formula; space group; functional; remark; frequency of the lowest Γ-point optical mode (negative values denote imaginary frequencies) [cm^-1]
ZnSnAsSb; #9; PET-OMAD-S (machine-learned potential); -; 47.79
HfPtCuIn; #216; PBEsol; -; 96.49
Sn6SSe5; #12; PBEsol; -; 19.30
MnFe6Ge6; #191; r2SCAN; doubtful; 65.58
RuCo4Si5; #123; PBEsol; -; 78.90
ordered Hf2.5Zr0.5Co2; #123; PET-OMat-S (machine-learned potential); -; 37.98
ordered MnP0.5As0.5; #31; MACE-MPA-0 (machine-learned potential); -; 132.2
BaVSn2F8; #2; PBEsol; -; 46.38
IrCu; C2/m; PET-OMat-S (machine-learned potential); -; 82.57
SrMgAl4; #191; PET-OMat-S (machine-learned potential); -; 86.60
Sc5Bi4Se; #139; PBEsol; -; 32.51
Nb3WMo2; #74; PET-OMAD-S (machine-learned potential); -; 114.8
Sr2Cu6As5; I4/mmm; PET-OMat-S (machine-learned potential); -; -41.68
RhCo3Pt2; #164; PET-OMat-S (machine-learned potential); -; 50.47
CrMn2Ni; #123; PBEsol; doubtful; 188.8
Sn3Sb2As; #139; PET-OMAD-S (machine-learned potential); -; -31.17
Ta3CSe3; R-3; rVV10; -; 37.79
VMnFeAl; #216; PBEsol; -; 236.1
RuBiO4; P21/c; r2SCAN; -; 53.85
Ba2MgSeO6; #225; PBEsol; -; 134.6
AuCoS2; #166; PBEsol; -; 87.01
Ga4AlAsSb4; #8; PET-OMat-S+D3(BJ) (machine-learned potential); -; 47.79
Ti3Mo; #74; EAM (force field); doubtful; 73.18
IrNiCu4; #123; PBEsol; -; 79.23